First-principles data

Formula  Symmetry  System  Method  ΔV/V0 [%]
rhombohedral Sb  R-3m  at 2 GPa  PBEsol  -4.072